Simulation summary

Mg1 Pb1 Se2 (Pmc21) was studied in r2SCAN, where its energy of formation equals -0.97 eV per atom.

Within PET-OMat-S (machine-learned potential), Ge1 Li8 (I4/mmm) is found to have an energy of formation of -0.15 eV per atom.

La2Bi4O8BrCl (I4/mmm) was studied in MACE-MPA-0 (machine-learned potential), where its energy of formation equals -2.15 eV per atom.

Hf2 Sb4 Ta3 (Cm) was studied in PET-MAD-S 1.6 (machine-learned potential), where its energy of formation equals -0.28 eV per atom.

Within HSE06, Ge3 Si4 (R-3m) (remark: doubtful: it includes the strain energy of another functional's geometry) is found to have an energy of formation of 0.48 eV per atom.

Cu3 Fr1 K2 Sb2 (R-3m) was studied in r2SCAN, where its energy of formation equals -0.29 eV per atom.

PbCd2SnTe4 (Pmmm) was studied in mBEEF, where its energy of formation equals -0.31 eV per atom.

Within MACE-MPA-0 (machine-learned potential), Al4 Cd1 Ga2 La1 (P4/mmm) (remark: doubtful: it relaxed to a cell whose proportions differ from the given one's by over 8%) is found to have an energy of formation of -0.22 eV per atom.